DFT results

With PBEsol, we obtain for CdZn3Se4 (I-42m) a C44 of 34.04 GPa, a Poisson's ratio from the Hill-averaged bulk and shear moduli of 0.325, a v<sub>L</sub> (polycrystal) of 4.159 km s⁻¹, a S-wave velocity of the polycrystalline material of 2.117 km s⁻¹ and a θ<sub>D</sub> from the mean sound velocity of 245.7 K. Calculations on a two-dimensional (2D) nanosheet of orthorhombic VSe<sub>2</sub> (Cmce) (layer number N = 1) with v2-sregTM yield a magnetic moment per atom of 0.33 μB per atom. With AM05, we obtain for a neutral H vacancy (10-fold site) in NaCaLuH6 (P-6) (27-atom cell, from the pure elements) (remark: doubtful: it includes the strain energy of another functional's geometry) an energy of formation of 1.31 eV. With r2SCAN, we obtain for Sc2Hf5ZrN8 (I4/mmm) a mean density of states in a window of roughly ±0.4 eV centred on E<sub>F</sub> of 0.277 states/eV per atom and a mixing energy relative to ScZr<sub>3</sub>N<sub>4</sub> and ScHf<sub>3</sub>N<sub>4</sub> in the Pm-3m structure of -2.598 meV per atom. Calculations on a Sr atom occupying a Ba lattice site (Sr<sub>Ba</sub>) in orthorhombic Ba<sub>2</sub>Pt<sub>3</sub>ZnSi<sub>4</sub> (C222) (site fraction 1/6) with HSE12 yield a mean density of states in a window of roughly ±0.4 eV centred on E<sub>F</sub> of 0.328 states/eV per atom. Calculations on a (100)-oriented tetragonal Co<sub>2</sub>Ni surface (I4/mmm) (film 6.1 angstroms in thickness) with PBEsol yield a magnetic moment per atom of 1.39 μB per atom. With PBEsol, we obtain for L21 SnPd2Tb(110) surface (film thickness 4.7 Å) a surface energy σ of 0.98 J m⁻². With SevenNet-0 (machine-learned potential), we obtain for monoclinic CuIrS<sub>2</sub> (P2<sub>1</sub>/m) a G<sub>H</sub> of 18.88 GPa, an aggregate Young's modulus Y (VRH) of 53.37 GPa, a Poisson's ratio from the Hill-averaged bulk and shear moduli of 0.414, a v<sub>L</sub> (polycrystal) of 4.252 km s⁻¹, a S-wave velocity of the polycrystalline material of 1.632 km s⁻¹ and a θ<sub>D</sub> from the mean sound velocity of 207.5 K. Calculations on RhCo3Ag2 (P1) with r2SCAN yield an average volume per atom of 13.7 Å^3/atom. Calculations on a Cl atom occupying a Se lattice site (Cl<sub>Se</sub>) in hexagonal Y<sub>2</sub>CSe (P6<sub>3</sub>/mmc) (site fraction 1/8) with r2SCAN yield a calculated widest gap in the density of states around E<sub>F</sub> of 0.311 eV and a calculated energy separation between the highest filled and lowest empty states of 0.000 eV. With MACE-MPA-0 (machine-learned potential), we obtain for the (010) surface of In2Ga2BAs5 (Cm) (5.9 Å film) a surface energy σ of 0.39 J m⁻². Calculations on SnGe4Se2Te3 (R3m) with PBEsol yield an E<sub>f</sub> of -0.18 eV/atom. With PBEsol, we obtain for a neutral missing Mn atom (v<sub>Mn</sub>) (next to 2 Mn and 10 Pt) in monoclinic Mn<sub>3</sub>Pt<sub>5</sub> (P2/m) (32-atom simulation cell, Mn-rich chemical potentials) an energy of formation of 2.01 eV. With r2SCAN, we obtain for a (11-20)-oriented rhombohedral CdGaSbSe surface (R3m) (film 10.8 angstroms in thickness) a surface energy σ of 0.43 J m⁻². Calculations on an Al atom occupying a Sn lattice site (Al<sub>Sn</sub>) in cubic Pd<sub>7</sub>Sn (Fm-3m) (site fraction 1/4) with r2SCAN yield a mean density of states in a window of roughly ±0.4 eV centred on E<sub>F</sub> of 1.091 states/eV per atom. With HSE06+D3(BJ), we obtain for a two-dimensional (2D) nanosheet of monoclinic Sn<sub>4</sub>PtS<sub>5</sub>Se<sub>5</sub> (Cm) (2 layers thick) (remark: doubtful) a valence band maximum below the vacuum level of 6.53 eV.